Computed values

[optB88-vdW] LuAgPF (R3m): calculated direct gap Eg,dir = 0.742 eV
[HSE06+D3(BJ)] alpha-Al₂O₃ (#167): calculated direct gap Eg,dir = 7.685 eV [lab value: band gap 8.8 eV (α, direct)]
[PBEsol] InScN₂ (#156): calculated direct gap Eg,dir = 1.440 eV
[PBEsol] La₄YLuO₉ (#8), +1% biaxial strain in the (100) plane, other dimensions held: calculated direct gap Eg,dir = 3.892 eV
[r2SCAN] LiF (#225), +1% uniaxial strain along [001]: calculated direct gap Eg,dir = 9.987 eV [lab value: unstrained LiF (Fm-3m): band gap 13.6 eV (direct, at zone centre)]
[GW (G0W0@PBE)] SnO (#36): calculated direct gap Eg,dir = 2.047 eV [lab value: SnO (P4/nmm): smallest direct gap 2.5 eV]
[rSCAN] KAgCl2 (P4/mmm): calculated direct gap Eg,dir = 3.391 eV
[PBE0@PBE] CdZn₃Te₄ (#156), -2.4% biaxial strain in the (0001) plane: calculated direct gap Eg,dir = 2.464 eV